W3VS7Te [P3m1], neutral S vacancy (site 4 of 7), 36-atom cell by r2SCAN+D3(BJ)-ATM => density of states within about 0.4 eV of the Fermi level 0.142 states/eV per atom, spin polarisation near the Fermi level -40.13 %, net spin moment of the cell 2.712 μB, largest spin moment on one atom 0.827 μB
Rh$_2$Cu$_2$Zn$_3$ [No. 166], point defect Ru$_{\mathrm{Rh}}$, 25% Ru-doped by HSE03 => density of states within about 0.4 eV of the Fermi level 0.478 states/eV per atom
rock-salt TaC [Fm-3m], Rh substituting for Ta, 1 in 16 by DFT (PBEsol) => density of states within about 0.4 eV of the Fermi level 0.364 states/eV per atom
Mg$_2$Pt$_6$B [No. 123], neutral point defect V$_{\mathrm{Mg}}$, 36-atom supercell by DFT (PBEsol) => density of states within about 0.4 eV of the Fermi level 0.603 states/eV per atom
Zr2VCu3 [R-3m] by AM05 => density of states within about 0.4 eV of the Fermi level 1.101 states/eV per atom, spin polarisation near the Fermi level 0.44 %, largest spin moment on one atom 0.549 μB
GdPdIn [No. 157], neutral point defect V$_{\mathrm{In}}$, 27-atom supercell by HSE06 hybrid DFT => density of states within about 0.4 eV of the Fermi level 0.489 states/eV per atom, spin polarisation near the Fermi level -0.14 %, net spin moment of the cell 66.78 μB, largest spin moment on one atom 7.207 μB
Zr [Fm-3m], neutral B interstitial, 27-atom cell by DFT (PBEsol) => density of states within about 0.4 eV of the Fermi level 1.291 states/eV per atom
Sc4RuInGa2 [R-3m], Zr substituting for Sc (14-fold site), 1 in 16 by DFT (PBEsol) => density of states within about 0.4 eV of the Fermi level 0.488 states/eV per atom
MgInBi [Pnma] by DFT (PBEsol) (remark: doubtful) => density of states within about 0.4 eV of the Fermi level 0.226 states/eV per atom
La$_3$Pt$_2$CuIn$_3$ [No. 157] by HISS => density of states within about 0.4 eV of the Fermi level 0.411 states/eV per atom
MoRu4Al3 [I4/mmm], Ag substituting for Ru, 1 in 16 by DFT (PBEsol) => density of states within about 0.4 eV of the Fermi level 0.348 states/eV per atom
Ti [Fm-3m] by MS2 => density of states within about 0.4 eV of the Fermi level 1.581 states/eV per atom
Pd$_2$AuSe$_3$ [No. 164], point defect Bi$_{\mathrm{Au}}$, 1/6 substitution by HISS => density of states within about 0.4 eV of the Fermi level 0.107 states/eV per atom
Mg$_2$IrCu$_3$ [No. 166] by vdW-DF2 => density of states within about 0.4 eV of the Fermi level 0.409 states/eV per atom
Hf3Ti2Sb3 [P63/mcm], Nb substituting for Ti, 25% Nb by rMS-RPBEl => density of states within about 0.4 eV of the Fermi level 0.807 states/eV per atom
Sc8C4Sb2AsP [Imm2] by vdW-DF-cx => density of states within about 0.4 eV of the Fermi level 0.286 states/eV per atom
Cu$_{10}$Sn$_3$ [No. 176], point defect Ni$_{\mathrm{Cu}}$ (site 2 of 4), 1/20 substitution by DFT (PBEsol) (remark: doubtful) => density of states within about 0.4 eV of the Fermi level 0.266 states/eV per atom
HfTi2N3 [P4/nmm], neutral Ti-on-Hf antisite, 48-atom cell by r2SCAN+SOC => density of states within about 0.4 eV of the Fermi level 0.395 states/eV per atom
Pd2Cu3Ag2 [Cm] by SOGGA => density of states within about 0.4 eV of the Fermi level 0.304 states/eV per atom, energy of mixing from Pd2Ag5 and Pd2Cu5 in the C2/m structure 53.15 meV/atom
ScIrCoGa [No. 216], point defect Zr$_{\mathrm{Sc}}$, 1/8 substitution by DFT (PBEsol) => density of states within about 0.4 eV of the Fermi level 0.449 states/eV per atom, largest spin moment on one atom 0.078 μB
Hf$_3$Pd$_4$Si$_4$ [No. 71], point defect Ge$_{\mathrm{Si}}$ (next to 6 Hf, 2 Pd and 1 Si), 12.5% Ge-doped by HSE06 hybrid DFT => density of states within about 0.4 eV of the Fermi level 0.224 states/eV per atom
YPt$_2$Si [No. 62], point defect Ge$_{\mathrm{Si}}$, 1/8 substitution by r2SCAN+SOC => density of states within about 0.4 eV of the Fermi level 0.344 states/eV per atom
ZrTa$_3$C$_4$ [No. 47] by HSE06 hybrid DFT => density of states within about 0.4 eV of the Fermi level 0.278 states/eV per atom
Pd$_4$Cu$_3$Sn$_2$ [No. 12], neutral point defect Sn$_{\mathrm{Cu}}$ (next to 8 Pd and 4 Sn), 36-atom supercell by DFT (PBEsol) => density of states within about 0.4 eV of the Fermi level 0.354 states/eV per atom